DFT results

* Al$_{7}$Cu [Pmmm, No. 47]: HSE12s (remark: doubtful) density of states within about 0.2 eV of the Fermi level 0.294 states/eV per atom
* CSi$_{7}$ [Amm2, No. 38]: rSCAN density of states within about 0.2 eV of the Fermi level 0.057 states/eV per atom
* GaTi$_{2}$N [R-3m, No. 166], P = 20 GPa: HSE06 hybrid DFT density of states within about 0.2 eV of the Fermi level 0.256 states/eV per atom, mean Fermi velocity 5.003 10⁵ m/s
* NiSrSiN [P4/nmm, No. 129], constrained to the SrNiGeN lattice: DFT-LDA (remark: doubtful) density of states within about 0.2 eV of the Fermi level 0.331 states/eV per atom
* NiTaSi [F-43m, No. 216], P = 10 GPa: AM05 density of states within about 0.2 eV of the Fermi level 0.707 states/eV per atom, mean Fermi velocity 3.985 10⁵ m/s
* Pd$_{3}$PtGe$_{2}$Si$_{2}$ [Amm2, No. 38], constrained to the PtNi$_{3}$Ge$_{2}$Si$_{2}$ lattice: DFT (PBEsol) density of states within about 0.2 eV of the Fermi level 0.204 states/eV per atom
* RuTa$_{3}$ [Cmcm, No. 63]: mBEEF density of states within about 0.2 eV of the Fermi level 0.474 states/eV per atom
* Rh$_{3}$W [P6$_{3}$/mmc, No. 194]: r2SCAN+rVV10 density of states within about 0.2 eV of the Fermi level 0.710 states/eV per atom